Simulation summary

excess Be atom in non-crystalline Ta<sub>40</sub>W<sub>35</sub>Si<sub>25</sub>, geometry-optimized from the largest cavities, site average; DFT-r2SCAN (remark: a learned potential made the glass); magnetic moment of Be at its equilibrium site 0 Bohr magnetons; d<sub>NN</sub> of Be at its relaxed site 2.16 Å